DFT results

Compound	System	Functional	Remark	Quadrupole interaction constant C_Q of the ⁷¹Ga nucleus [MHz]	Electric-field-gradient (EFG) asymmetry η
amorphous InGaZnO$_4$ quenched at 270 K/ps	Ga atom (bonded to 5 O; to 4 O without the defect; 3.35 Å from the defect) at an O vacancy (charge +2; the missing O was bonded to 1 In and 2 Ga; nearest metals Ga at 2.1 Å, In at 2.2 Å, Ga at 2.4 Å, Zn at 3.0 Å and Ga at 3.0 Å)	r2SCAN	such values missed their lab check; a learned potential made the glass; includes a lasting rearrangement of the glass	10.1	0.69